- orthorhombic V<sub>2</sub>MnFe<sub>6</sub>Al<sub>3</sub>(110) surface (Immm): DFT-r2SCAN (remark: may be polar) specific surface energy 2.6 J/m²